DFT results

a free-standing (210) film of 8 cation layers cut from antipolar orthorhombic (Pbca) Hf0.5Zr0.5O2, indexed on a 10.0 × 5.2 × 5.1 Å cell, Hf and Zr in alternate planes, bare by r2SCAN+rVV10 (remark: not checked against measurements; the k-mesh can miss a band edge) → electron affinity (EA) from the bulk conduction band minimum, higher-vacuum-level face 1.82 eV, electron affinity measured from the bulk EC to the lower of the two surface vacuum levels 1.71 eV
substrate-free ZrO2 film with a thickness of 3 cation layers, cut parallel to the (111) plane of the polar Pca21 crystal, polar axis c, with 4 H2O taken up on each face and 1 × (H⁺ taken off on the positive face and H⁺ added on the negative face) per 46 Å² cell by one-shot HSE06 on r2SCAN+rVV10 orbitals and geometries (remark: not checked against measurements; some molecules are loosely bound and turn easily; sensitive to the arrangement of H; the k-mesh can miss a band edge) → bulk-based EA of the positively polarized surface 1.26 eV, electron affinity (EA) based on the bulk conduction band edge, on the face with negative polarisation charge 0.67 eV
free-standing HfO2 slab (parent phase: monoclinic P21/c, orientation: (100), cation layers: 6), with 4 H2O taken up on each face per 27 Å² cell by r2SCAN+rVV10 (remark: not checked against measurements; some molecules are loosely bound and turn easily; sensitive to the arrangement of H; the k-mesh can miss a band edge) → average bulk-based EA of the two surfaces 3.18 eV